At the PBEsol level, the band of the Si-H stretch of SiH bonded to three Si (the lower in wavenumber of 2 such; 2 modes per cell) at the reacting site after the step Si-H* + Hf(NEtMe)4 → Si-Hf(NEtMe)3* + HNEtMe on Si(111):H with one H on every atop site (1.2 nm² supercell) (remark: not checked against measurements; the product may have lower forms) shows an integrated IR absorption intensity per cell, polarised along the surface normal of 17 km/mol.